DFT results

| crystal | system | method | remark | initial-state Ga 1s core-level binding energy shift relative to the Ga average in the defect-free film [eV] | Ga 1s binding energy shift in the initial-state approximation, relative to the same atom without the defect [eV] |
|---|---|---|---|---|---|
| amorphous In-Ga-O with In:Ga = 1:2 | Ga atom (bonded to 4 O; 3.60 Å from the defect) at interstitial H (charge -1; as H on metal; nearest metals Ga at 1.8 Å, In at 2.0 Å, In at 2.1 Å, Ga at 3.0 Å and Ga at 3.6 Å) | r²SCAN | not checked against measurements; a learned potential made the glass; usually not the lowest form at this charge; without the cell's charged background, about 0.2 eV higher per unit of positive charge; with the core hole its sign may differ | 0.10 | -0.18 |